Calculated properties

At the r²SCAN level, a C dangling bond (backed by three Si, a C adatom over a second-layer C) with added OH near the interface of SiO2 on the polar faces of 4H-SiC (a-SiO$_{2}$, 0.4 Å from interface 1 with the Si-terminated (0001) face of 4H-SiC) (remark: one site in one model; shallow levels aren't counted; a lower structure may be missing; the defect moves or rebonds away from this site; its depth differs with its charge) shows a stable charge state q at E$_{F}$ = E$_{V}$ (4H-SiC) of 2 e and an equilibrium charge state at E$_{F}$ = E$_{C}$ in 4H-SiC of 0.00 e.